Calculated properties

1. PdB2S4 in C2/m: r²SCAN+rVV10 E<sub>f</sub> -0.4 eV/atom
2. triclinic Ca<sub>3</sub>Os<sub>2</sub>Tc<sub>2</sub>O<sub>12</sub> in P1: DFT (r2SCAN) E<sub>f</sub> -2.0 eV/atom
3. cubic Rb<sub>2</sub>TlCuF<sub>6</sub> in Fm-3m: DFT (r2SCAN) E<sub>f</sub> -2.4 eV/atom
4. cubic KCoCrF<sub>6</sub> in F-43m: DFT (r2SCAN) E<sub>f</sub> -2.8 eV/atom
5. rhombohedral CsPdF<sub>3</sub> in R-3m: hybrid DFT (HSE06) E<sub>f</sub> -2.0 eV/atom
6. tetragonal ZnInAlTe<sub>4</sub> in I-4: r²SCAN+rVV10 E<sub>f</sub> -0.5 eV/atom
7. T2-Nb<sub>5</sub>SiB<sub>2</sub>: DFT (r2SCAN) E<sub>f</sub> -0.7 eV/atom
8. GdO(OH) in P212121: DFT (r2SCAN) E<sub>f</sub> -2.8 eV/atom
9. hexagonal Rb<sub>2</sub>LiAlF<sub>6</sub> in P6<sub>3</sub>mc: r²SCAN+rVV10 E<sub>f</sub> -3.5 eV/atom
10. tetragonal NaCa<sub>2</sub>N<sub>6</sub> in I4/mmm: r²SCAN+rVV10 E<sub>f</sub> -0.5 eV/atom
11. monoclinic KZnVO<sub>4</sub> in Cc: DFT (r2SCAN) E<sub>f</sub> -2.3 eV/atom
12. rhombohedral Li<sub>6</sub>OsO<sub>6</sub> in R-3: DFT (r2SCAN) E<sub>f</sub> -1.9 eV/atom
13. tetragonal LaRuSi in P4/nmm: DFT (r2SCAN) E<sub>f</sub> -0.8 eV/atom
14. tetragonal tin selenide (SnSe) in P4/nmm: DFT (PBE) E<sub>f</sub> -0.3 eV/atom; vs measured: SnSe (Pnma): formation enthalpy = -88.7 kJ/mol (298.15 K)
15. cubic Mn<sub>4</sub>Ni<sub>3</sub>CuSb<sub>4</sub> in P-43m: DFT (r2SCAN) E<sub>f</sub> -0.3 eV/atom
16. rhombohedral SrPdF<sub>6</sub> in R-3m: r²SCAN+rVV10 E<sub>f</sub> -2.6 eV/atom
17. monoclinic potassium triborate (KB<sub>3</sub>O<sub>5</sub>) in Cc: DFT (PBE) E<sub>f</sub> -2.4 eV/atom; vs measured: K2B6O10 (phase not stated): formation enthalpy = -1107.4 kcal/mol (polycrystal, 298 K, solution calorimetry)
18. orthorhombic VSO<sub>4</sub> in Cmcm: r²SCAN+U E<sub>f</sub> -1.9 eV/atom
19. CdSi2S5 in C2: HSEsol E<sub>f</sub> -0.7 eV/atom
20. monoclinic YCd<sub>4</sub>O(BO<sub>3</sub>)<sub>3</sub> in Cm: hybrid DFT (HSE06) E<sub>f</sub> -2.1 eV/atom
21. hexagonal KNiTe<sub>3</sub> in P6<sub>3</sub>/mmc: r²SCAN+rVV10 E<sub>f</sub> -0.4 eV/atom
22. tetragonal Ba<sub>2</sub>ZnF<sub>6</sub> in I4/mmm: PBE0 E<sub>f</sub> -3.5 eV/atom
23. monoclinic ThTe<sub>2</sub>I<sub>2</sub> in C2/m: r²SCAN+rVV10 E<sub>f</sub> -1.2 eV/atom
24. FeRh4Al3 in Im-3m: DFT (r2SCAN) E<sub>f</sub> -0.9 eV/atom